PET-MAD corrected by r²SCAN, by classical dynamics run on Cu₈Sn₂S₉ (#1), element: Cu, temperature: 600, vacancies: 0 finished: log tracer diffusion coefficient of Cu (or its upper limit) at 600 K in the perfect crystal = -5.93 log₁₀ of cm²/s, activation energy of Cu's diffusion in the perfect crystal, in dynamics under a potential corrected by DFT = 0.25 eV
PET-OMat corrected by r²SCAN, by classical dynamics run on BaErCuS3 (Cmcm) (remark: an upper limit) finished: log tracer diffusion coefficient of Cu (or its upper limit) at 600 K in the perfect crystal = -8.19 log₁₀ of cm²/s
PET-MAD corrected by r²SCAN+rVV10, by classical dynamics run on KCuSc₂Te₄ (#10), element: Cu, temperature: 600, vacancies: 0 finished: log tracer diffusion coefficient of Cu (or its upper limit) at 600 K in the perfect crystal = -5.23 log₁₀ of cm²/s, log10 of Cu's ionic conductivity (or its upper limit) at 600 K in the perfect crystal, in dynamics under a potential corrected by DFT = -1.04 S/cm